Computed values

gaseous TaO(OMe), name: methoxooxotantalum by ωB97M-V//ωB97X-D3(BJ) => contribution of tantalum 5d atomic orbitals to the molecular orbital holding the excess electron in the relaxed anion 78 %, contribution of tantalum 6s atomic orbitals to the molecular orbital holding the excess electron in the relaxed anion 10 %, contribution of oxygen 2p atomic orbitals to the molecular orbital holding the excess electron in the relaxed anion 5 %, excess-electron orbital weight outside the occupied free-atom shells (relaxed anion) 7 %, root-mean-square orbital radius r_rms of the excess electron (relaxed anion) 1.6 angstrom